ordered BaHf0.5Ti0.5Se3 in P-3m1, uniaxial strain ε = +1% along [0001] by MACE-MPA-0 (machine-learned potential) → energy relative to the unstrained cell 0.646 meV/atom, uniaxial stress, positive in tension 0.731 GPa
ZrS2, sheet, -1.5% biaxial strain in its plane by PBEsol → energy relative to the unstrained cell 6.457 meV/atom, mean in-plane stress, positive in tension -1.910 N/m
MgLi6F8 in Fm-3m, (110)-plane biaxial strain: -2% by PBEsol → energy relative to the unstrained cell 3.145 meV/atom, mean in-plane stress, positive in tension -2.794 GPa
wurtzite Si0.5Ge0.5, uniaxial strain ε = -4.5% along [11-20] by vdW-DF-C09 → energy relative to the unstrained cell 21.75 meV/atom, uniaxial stress, positive in tension -7.113 GPa
Zn2CdS3 in P3m1, uniaxial strain ε = -1.5% along [11-20] by Stillinger-Weber (force field) → energy relative to the unstrained cell 1.458 meV/atom, uniaxial stress, positive in tension -1.382 GPa
ordered W0.25Mo0.75S2 in P-6m2, (0001)-plane biaxial strain: -1% by PET-OMat-S+D3(BJ) (machine-learned potential) → energy relative to the unstrained cell 2.992 meV/atom, mean in-plane stress, positive in tension -2.792 GPa
LuYO3 in R32, (11-20)-plane biaxial strain: -1% by PBE → energy relative to the unstrained cell 2.257 meV/atom, mean in-plane stress, positive in tension -2.313 GPa
AlGaYN3 in Cm, uniaxial strain ε = +1.5% along [001] by PBE → energy relative to the unstrained cell 1.520 meV/atom, uniaxial stress, positive in tension 2.662 GPa
lead chloride (PbCl2), 2D form, both in-plane lattice constants changed by +3% by PBEsol → energy relative to the unstrained cell 5.601 meV/atom, mean in-plane stress, positive in tension 0.614 N/m
rocksalt lead telluride, uniaxial strain ε = +1% along [001] by PW91 → energy relative to the unstrained cell 1.041 meV/atom, uniaxial stress, positive in tension 0.998 GPa
ordered ZnSn0.5Ge0.5O3 in R3, -4.5% equibiaxial strain in (0001), other strain components zero by SevenNet-l3i5 (machine-learned potential) → energy relative to the unstrained cell 70.64 meV/atom, mean in-plane stress, positive in tension -25.55 GPa
B5N2P3 in Imm2, +1% biaxial strain in the (010) plane by PBE → energy relative to the unstrained cell 2.665 meV/atom, mean in-plane stress, positive in tension 5.008 GPa
Fe3Pt4Ni5 in Pmmm, +1.2% uniaxial strain along [001] by MACE-MPA-0 (machine-learned potential) → energy relative to the unstrained cell 1.045 meV/atom, uniaxial stress, positive in tension 2.163 GPa
ordered CeCd0.5Hg0.5O3 in R32, (11-20)-plane biaxial strain: +3.6% by PBEsol → energy relative to the unstrained cell 15.71 meV/atom, mean in-plane stress, positive in tension 4.705 GPa
rocksalt silver chloride, uniaxial strain ε = +0.75% along [110] by GFN1-xTB (tight binding) → energy relative to the unstrained cell 0.033 meV/atom, uniaxial stress, positive in tension 0.074 GPa
AlCuI4, 2D form, both in-plane lattice constants changed by -0.5% by PBE+D3(BJ) → energy relative to the unstrained cell 0.359 meV/atom, mean in-plane stress, positive in tension -0.251 N/m
ordered Ga0.75Al0.25As in P-4m2, (001)-plane biaxial strain: +1% by PBEsol → energy relative to the unstrained cell 1.496 meV/atom, mean in-plane stress, positive in tension 1.079 GPa
GaAl6As5Sb2 in R3m, +1.6% biaxial strain in the (0001) plane, other dimensions held by PET-OMat-S (machine-learned potential) → energy relative to the unstrained cell 5.499 meV/atom, mean in-plane stress, positive in tension 2.108 GPa
γ-aluminum hydride, uniaxial strain ε = +1% along [100] by SevenNet-0 (machine-learned potential) → energy relative to the unstrained cell 0.170 meV/atom, uniaxial stress, positive in tension 0.554 GPa
hexagonal perovskite rubidium nickel chloride, +2% axial strain along [0001] at fixed cross-section by PET-OMat-S+D3(BJ) (machine-learned potential) → energy relative to the unstrained cell 1.689 meV/atom, uniaxial stress, positive in tension 1.111 GPa
chromium trioxide (CrO3) in Ama2, uniaxial strain ε = -0.75% along [001] by PBE+D3(BJ) → energy relative to the unstrained cell 0.139 meV/atom, uniaxial stress, positive in tension -0.155 GPa
ordered Ba0.5Sr0.5Pt5 in P6/mmm, (0001)-plane biaxial strain: +2% by PET-MAD-S 1.6 (machine-learned potential) → energy relative to the unstrained cell 10.05 meV/atom, mean in-plane stress, positive in tension 4.083 GPa
rocksalt rubidium fluoride, (110)-plane biaxial strain: -1% by PBE → energy relative to the unstrained cell 0.678 meV/atom, mean in-plane stress, positive in tension -0.461 GPa
CoTi in Pm-3m, (001)-plane biaxial strain: +1.5% by PET-OMat-S (machine-learned potential) → energy relative to the unstrained cell 4.600 meV/atom, mean in-plane stress, positive in tension 3.645 GPa
SnTiBa2O6 in P4/mmm, (001)-plane biaxial strain: +1% by PBEsol → energy relative to the unstrained cell 2.420 meV/atom, mean in-plane stress, positive in tension 3.078 GPa
TiRb3F7 in P4/mbm, uniaxial strain ε = -0.5% along [100] by PBE → energy relative to the unstrained cell 0.063 meV/atom, uniaxial stress, positive in tension -0.088 GPa
ordered Sc0.4In0.2Ga0.4N in R-3m, (0001)-plane biaxial strain: +1.5% by PBE → energy relative to the unstrained cell 6.687 meV/atom, mean in-plane stress, positive in tension 6.384 GPa
TiHfN2O in Cm, +2.25% [100]/[010] shear strain by MACE-MPA-0 (machine-learned potential) → energy relative to the unstrained cell 2.125 meV/atom, shear stress 2.722 GPa
Ta2ScYO8 in P2, uniaxial strain ε = +1.5% along [100] by LDA → energy relative to the unstrained cell 1.514 meV/atom, uniaxial stress, positive in tension 2.974 GPa
filled skutterudite Fe4LaP12, (001)-plane biaxial strain: +1% by MS2 → energy relative to the unstrained cell 3.274 meV/atom, mean in-plane stress, positive in tension 3.788 GPa
ordered Hg0.5Zn0.5S0.5Se0.5 in R3m, uniaxial strain ε = -2.4% along [0001] by LDA → energy relative to the unstrained cell 3.064 meV/atom, uniaxial stress, positive in tension -1.771 GPa
ordered Mg0.5Cd0.5Al2O4 in F-43m, +3% equibiaxial strain in (001), other strain components zero by SevenNet-0 (machine-learned potential) → energy relative to the unstrained cell 20.31 meV/atom, mean in-plane stress, positive in tension 9.960 GPa